## Sr2Ir3PdSb4 in P-4m2, #115
DFT-r2SCAN results
mean Bader basin volume (Sr): 18.6 Å³
mean Bader basin volume (Ir): 25.5 Å³
mean Bader basin volume (Pd): 21.1 Å³
mean Bader basin volume (Sb): 22.5 Å³

## KBrF4 in I4/mcm, #140
DFT-r2SCAN results
mean Bader basin volume (K): 19.1 Å³
mean Bader basin volume (Br): 17.8 Å³
mean Bader basin volume (F): 16.2 Å³

## Ba2LaAg6 in P6/mmm, #191
DFT-r2SCAN results
mean Bader basin volume (Ba): 27.5 Å³
mean Bader basin volume (La): 25.9 Å³
mean Bader basin volume (Ag): 28.2 Å³

## AuSn in I4/mmm
DFT-r2SCAN results
mean Bader basin volume (Au): 24.4 Å³
mean Bader basin volume (Sn): 22.6 Å³

## CuZn6Ga in P4/mmm
DFT-r2SCAN results
mean Bader basin volume (Cu): 13.6 Å³
mean Bader basin volume (Zn): 13.9 Å³
mean Bader basin volume (Ga): 16.4 Å³

## AgTiF5 in Immm, #71
DFT-r2SCAN results
mean Bader basin volume (Ag): 20.2 Å³
mean Bader basin volume (Ti): 6.6 Å³
mean Bader basin volume (F): 15.7 Å³

## Sr2Sc2Sb2S in I4/mmm, #139
r2SCAN+rVV10 results
mean Bader basin volume (Sr): 22.0 Å³
mean Bader basin volume (Sc): 12.6 Å³
mean Bader basin volume (Sb): 52.0 Å³
mean Bader basin volume (S): 24.6 Å³

## Mg2Ir2Ga in P4/mbm, #127
DFT-r2SCAN results
mean Bader basin volume (Mg): 5.9 Å³
mean Bader basin volume (Ir): 28.2 Å³
mean Bader basin volume (Ga): 15.6 Å³

## Ba4AgCuO6 in Cmcm, #63
r2SCAN+U results
mean Bader basin volume (Ag): 19.6 Å³
mean Bader basin volume (Ba): 23.7 Å³
mean Bader basin volume (Cu): 11.3 Å³
mean Bader basin volume (O): 14.4 Å³

## C10H8I2N2O2Pb in C2/c, #15
r2SCAN+rVV10 results
mean Bader basin volume (N): 9.8 Å³
mean Bader basin volume (H): 6.3 Å³
mean Bader basin volume (Pb): 25.7 Å³
mean Bader basin volume (C): 10.8 Å³
mean Bader basin volume (O): 14.2 Å³
mean Bader basin volume (I): 52.2 Å³

## Sr5Ga2As6 in Pbam, #55
r2SCAN+rVV10 results
mean Bader basin volume (Sr): 19.4 Å³
mean Bader basin volume (Ga): 18.5 Å³
mean Bader basin volume (As): 36.0 Å³

## FeNb3(PO4)6 in R3, #146
r2SCAN+U results
mean Bader basin volume (Fe): 7.3 Å³
mean Bader basin volume (Nb): 8.8 Å³
mean Bader basin volume (P): 2.8 Å³
mean Bader basin volume (O): 16.4 Å³

## TlBi(SeO4)2 in R-3
DFT-r2SCAN results
mean Bader basin volume (Tl): 29.5 Å³
mean Bader basin volume (Bi): 17.9 Å³
mean Bader basin volume (Se): 8.5 Å³
mean Bader basin volume (O): 16.8 Å³

## Mg17CoAl11 in Cm, #8
DFT-r2SCAN results
mean Bader basin volume (Mg): 8.0 Å³
mean Bader basin volume (Co): 40.4 Å³
mean Bader basin volume (Al): 34.7 Å³

## Ca5In2 in R-3m, #166
DFT-r2SCAN results
mean Bader basin volume (Ca): 18.7 Å³
mean Bader basin volume (In): 70.4 Å³

## C15H14N2O2 in Pc, #7
r2SCAN+rVV10 results
mean Bader basin volume (C): 9.4 Å³
mean Bader basin volume (H): 6.2 Å³
mean Bader basin volume (O): 17.4 Å³
mean Bader basin volume (N): 14.7 Å³

## Fe6NiGe in C2/m, #12
DFT-r2SCAN results
mean Bader basin volume (Fe): 11.4 Å³
mean Bader basin volume (Ni): 12.4 Å³
mean Bader basin volume (Ge): 14.6 Å³

## Mg2Ga2SeS4 in P-3m1
r2SCAN+rVV10 results
mean Bader basin volume (Mg): 5.6 Å³
mean Bader basin volume (Ga): 12.9 Å³
mean Bader basin volume (Se): 32.2 Å³
mean Bader basin volume (S): 29.0 Å³

## PdAu4Zn5 in P4/mmm, #123
DFT-r2SCAN results
mean Bader basin volume (Pd): 16.9 Å³
mean Bader basin volume (Au): 19.9 Å³
mean Bader basin volume (Zn): 11.3 Å³

## CaCuCl4 in P2_1/c, #14
r2SCAN+U+rVV10 results
mean Bader basin volume (Ca): 13.3 Å³
mean Bader basin volume (Cu): 11.2 Å³
mean Bader basin volume (Cl): 29.9 Å³

## MgPdIn2 in Cmcm, #63
DFT-r2SCAN results
mean Bader basin volume (Mg): 7.3 Å³
mean Bader basin volume (Pd): 25.7 Å³
mean Bader basin volume (In): 24.1 Å³

## Y3Rh4Sn in R-3m
DFT-r2SCAN results
mean Bader basin volume (Y): 14.0 Å³
mean Bader basin volume (Rh): 22.7 Å³
mean Bader basin volume (Sn): 19.5 Å³

## Ag5CdCl12 in P-1
r2SCAN+rVV10 results
mean Bader basin volume (Ag): 17.0 Å³
mean Bader basin volume (Cd): 15.9 Å³
mean Bader basin volume (Cl): 27.7 Å³

## Cs3VF6 in P2_1/c, #14
r2SCAN+U results
mean Bader basin volume (Cs): 35.3 Å³
mean Bader basin volume (V): 7.8 Å³
mean Bader basin volume (F): 16.4 Å³

## Ba2AuZn6Al in C2/m, #12
DFT-r2SCAN results
mean Bader basin volume (Ba): 29.3 Å³
mean Bader basin volume (Au): 28.1 Å³
mean Bader basin volume (Zn): 20.9 Å³
mean Bader basin volume (Al): 17.7 Å³

## TlTa(PO4)2 in C2/m
DFT-r2SCAN results
mean Bader basin volume (Tl): 31.8 Å³
mean Bader basin volume (Ta): 8.8 Å³
mean Bader basin volume (P): 2.9 Å³
mean Bader basin volume (O): 16.6 Å³

## PtSc4Se2S in P2/m, #10
DFT-r2SCAN results
mean Bader basin volume (Pt): 31.2 Å³
mean Bader basin volume (Sc): 11.0 Å³
mean Bader basin volume (Se): 29.4 Å³
mean Bader basin volume (S): 25.9 Å³

## Sr2In2O5 in C2/m, #12
DFT-r2SCAN results
mean Bader basin volume (Sr): 16.4 Å³
mean Bader basin volume (In): 12.6 Å³
mean Bader basin volume (O): 15.0 Å³

## ScZrNi10 in Pmmm, #47
DFT-r2SCAN results
mean Bader basin volume (Sc): 10.7 Å³
mean Bader basin volume (Zr): 13.5 Å³
mean Bader basin volume (Ni): 12.6 Å³

## ZnCrSnSe4 in Imma, #74
DFT-r2SCAN results
mean Bader basin volume (Zn): 15.8 Å³
mean Bader basin volume (Cr): 11.3 Å³
mean Bader basin volume (Sn): 18.2 Å³
mean Bader basin volume (Se): 29.5 Å³

## Cs3As5O9 in P31m, #157
DFT-r2SCAN results
mean Bader basin volume (Cs): 38.2 Å³
mean Bader basin volume (As): 20.0 Å³
mean Bader basin volume (O): 17.6 Å³

## Cd3Zn2TeSe4 in Imm2, #44
r2SCAN+rVV10 results
mean Bader basin volume (Cd): 22.2 Å³
mean Bader basin volume (Zn): 15.1 Å³
mean Bader basin volume (Te): 41.0 Å³
mean Bader basin volume (Se): 32.6 Å³